Calculations on an O vacancy in amorphous InGaZnO4 (Fermi level at the conduction band minimum, against ½O2) with HSE06 (remark: a learned potential made the glass; not checked against measurements) yield a sample-to-sample standard deviation of the lowest-energy-site formation energy, charge state +2 of 0.19 eV and a sample-to-sample standard deviation of the lowest-energy-site formation energy, charge state 0 of 0.23 eV.